Calculated properties

rev-vdW-DF2 gives WZrC2 [P-6m2] (+2.4% biaxial strain in (0001), no Poisson relaxation) a DOS within ~0.2 eV of E_F of 0.673 states/eV per atom, a mean Fermi speed of 2.909 10⁵ m/s, a strain energy of 25.27 meV/atom and a mean in-plane stress σ_∥ (positive = tensile) of 13.55 GPa.